Calculated properties

crystal  symmetry  system  functional  result
monoclinic TlGaPBi  Cc  -  DFT (LDA)  density of states within about 0.2 eV of the Fermi level 0.040 states/eV per atom
monoclinic iron chromium sulfide  C2/m  biaxially strained by -2.4% in the (001) plane  DFT (r2SCAN)  density of states within about 0.2 eV of the Fermi level 0.533 states/eV per atom; energy relative to the unstrained cell 14.10 meV/atom; mean in-plane stress, positive in tension -7.367 GPa
tetragonal Y-Ag-Ga compound Y3AgGa2  P4/mmm  lattice parameters set to Sc3AgGa2 values  DFT-PBEsol  density of states within about 0.2 eV of the Fermi level 0.662 states/eV per atom
CdTaN2  P4/mmm  -  LDA (VWN)  density of states within about 0.2 eV of the Fermi level 0.261 states/eV per atom; mean Fermi velocity 6.633 10⁵ m/s
trigonal Ta-Mo compound Ta5Mo  P-3m1  -  DFT (LDA)  density of states within about 0.2 eV of the Fermi level 1.142 states/eV per atom
orthorhombic GeSiC  Imm2  uniaxial strain ε = +3% along [100]  r²SCAN+rVV10  density of states within about 0.2 eV of the Fermi level 0.018 states/eV per atom; energy relative to the unstrained cell 10.00 meV/atom; uniaxial stress, positive in tension 7.491 GPa
hexagonal tantalum disilicide  -  -  DFT-PBEsol  density of states within about 0.2 eV of the Fermi level 0.340 states/eV per atom
cubic CdMgPtSb (cadmium magnesium platinum antimonide)  F-43m  -  DFT (LDA)  density of states within about 0.2 eV of the Fermi level 0.508 states/eV per atom; mean Fermi velocity 6.953 10⁵ m/s